With r2SCAN+U+rVV10, we obtain for MnAsF₂ in P2₁/m an in-plane electron effective mass of 0.34 m0, a m*_DOS (electrons) of 5.0 m0, an effective density of states in the conduction band at room temperature of 2.8e+20 per cm³, a separation between the lowest conduction band and the next one of the same spin of 0.00 eV, a hole effective mass mh* of 0.92 m0 and an in-plane hole effective mass of 0.61 m0.

Calculations on CaFeCl₆ in C2/c with r2SCAN+U+rVV10 yield an in-plane electron effective mass of 28 m0, a m*_DOS (electrons) of 8.0 m0, an effective density of states in the conduction band at room temperature of 5.7e+20 per cm³, a separation between the lowest conduction band and the next one of the same spin of 0.00 eV, a hole effective mass mh* of 3.7 m0 and an in-plane hole effective mass of 5.9 m0.

With r2SCAN+rVV10, we obtain for PaOBr in P2/m an in-plane electron effective mass of 2.4 m0, a m*_DOS (electrons) of 6.4 m0, an effective density of states in the conduction band at room temperature of 4.1e+20 per cm³, a separation between the lowest conduction band and the next one of the same spin of 0.02 eV, a hole effective mass mh* of 13 m0 and an in-plane hole effective mass of 9.0 m0.